Calculations on 3R-ScCuO2 (under uniaxial strain of -2.4% in the [0001] direction) with rigid-ion Morse (force field) yield a strain energy of 11.31 meV atom⁻¹ and a σ (uniaxial, tension positive) of -11.92 GPa. Calculations on SrCa3S4 (space group P4/mmm, No. 123) (under uniaxial strain of +0.75% in the [110] direction) with PET-OMat-S (machine-learned potential) yield a strain energy of 0.466 meV atom⁻¹ and a σ (uniaxial, tension positive) of 0.795 GPa. With SOGGA, we obtain for Ga2AlBN4 (space group P-42m, No. 111) ((001)-plane biaxial strain: +1.5%, cell clamped out of plane) a strain energy of 6.529 meV atom⁻¹ and an average in-plane normal stress (+ tensile, − compressive) of 7.358 GPa. With PBEsol, we obtain for GaAl2P2Sb (space group I-4m2, No. 119) (biaxially strained by +3% in the (001) plane) a strain energy of 13.14 meV atom⁻¹ and an average in-plane normal stress (+ tensile, − compressive) of 2.978 GPa. With r2SCAN, we obtain for CdHgSeTe (space group R3m, No. 160) (biaxially strained by +1% in the (0001) plane) a strain energy of 1.536 meV atom⁻¹ and an average in-plane normal stress (+ tensile, − compressive) of 0.756 GPa. Calculations on CuAu-I ordered InGaAs2 (space group P-4m2) (+3% uniaxial strain along [001], other dimensions held) with MS2 yield a strain energy of 7.905 meV atom⁻¹ and a σ (uniaxial, tension positive) of 3.090 GPa. With PET-OMAD-S (machine-learned potential), we obtain for GaAl3N4 (space group Amm2, No. 38) (biaxially strained by -1% in the (001) plane) a strain energy of 1.847 meV atom⁻¹ and an average in-plane normal stress (+ tensile, − compressive) of -2.796 GPa. With r2SCAN, we obtain for Ti2PtNiGe2 (space group R3m, No. 160) (under uniaxial strain of +2% in the [0001] direction) a strain energy of 4.606 meV atom⁻¹ and a σ (uniaxial, tension positive) of 4.525 GPa. With PBEsol, we obtain for roquesite (CuInS2) (biaxially strained by -2% in the (100) plane) a strain energy of 3.995 meV atom⁻¹ and an average in-plane normal stress (+ tensile, − compressive) of -1.560 GPa. Calculations on GeSi2 (space group P-3m1, No. 164) (biaxially strained by -3% in the (0001) plane) with WC yield a strain energy of 25.56 meV atom⁻¹ and an average in-plane normal stress (+ tensile, − compressive) of -6.774 GPa. With PBEsol, we obtain for RbLiCdO2 (space group C2/m, No. 12) (biaxially strained by +1% in the (001) plane) a strain energy of 1.025 meV atom⁻¹ and an average in-plane normal stress (+ tensile, − compressive) of 1.016 GPa. Calculations on wolframite NiWO4 (biaxially strained by +3% in the (100) plane) with SevenNet-l3i5 (machine-learned potential) (remark: not the ground state) yield a strain energy of 13.87 meV atom⁻¹ and an average in-plane normal stress (+ tensile, − compressive) of 6.601 GPa.